Calculated properties

Compound & Symmetry & Case & Functional & Remark & Result & observed \\
\hline
Ta4IrRhCo2 & Amm2 & - & MACE-MPA-0 (machine-learned potential) & - & lowest optical-branch frequency at the BZ center (negative for an imaginary mode) -51.28 1/cm & - \\
In7AlSb8 & Pmm2 & - & DFT (PBEsol) & - & E$_{form}$ 0.01 eV/atom & - \\
CdFeC$_2$O$_6$ & R$\bar{3}$, #148 & AFM, alternating (10$\bar{1}$1) planes & DFT (PBEsol) & - & computed band gap 0.20 eV & - \\
MgBeCd$_2$Te$_4$ & P3m1, #156 & - & r2SCAN0 & - & computed band gap 3.06 eV & - \\
Ru$_3$Pt$_2$Ag & Cm, #8 & - & r2SCAN meta-GGA & doubtful: it includes the strain energy of another functional's geometry & E$_{form}$ 0.18 eV/atom & - \\
Zr$_8$Rh$_2$FeNi & P42$_1$2, #90 & (001) biaxial strain, ε = -1.5% & r2SCAN meta-GGA & - & volume per atom 18.9 Å3/atom & - \\
AgOF & C2/m, #12 & - & r2SCAN meta-GGA & - & volume per atom 14.3 Å3/atom & - \\
MgLa$_2$SiO$_6$ & R$\bar{3}$, #148 & - & SevenNet-0 (machine-learned potential) & - & bulk modulus B$_0$ 172 GPa & - \\
Ta$_4$IrAg$_3$ & Pmmm, #47 & - & HSE06 hybrid DFT & - & computed band gap 0.00 eV & - \\
MnAlGe & Pmmn, #59 & AFM ↑↓↑↓ & HSE06 hybrid DFT & - & net magnetization 0.00 μ_B/atom & MnAlGe (Cu2Sb type, P4/nmm): saturation moment per atom = 0.567 μB \\
Ge$_2$SeTe & - & free-standing 2D crystal & DFT-LDA & - & reciprocal of the direction-averaged inverse hole effective mass 0.125 m_e & - \\
Ba$_2$CaTcO$_6$ & I4/m, #87 & - & DFT (PBEsol) & doubtful: the cell's symmetry or starting geometry may have kept it from a lower structure & volume per atom 14.3 Å3/atom & - \\